Calculated properties

formula, system, functional, remark, shortest Nb-O distance (Nb with 6 neighbors) [Å], longest Nb-O distance (Nb with 6 neighbors) [Å], shortest Nb-I distance (Nb with 6 neighbors) [Å], longest Nb-I distance (Nb with 6 neighbors) [Å]
single-layer NbOI2 sheet with the NbOI2-type lattice, "at +4% biaxial strain, uniform polarization reversal at fixed lattice, at the transition state", r2SCAN+rVV10, not checked against measurements, 1.78, 2.27, 2.78, 2.93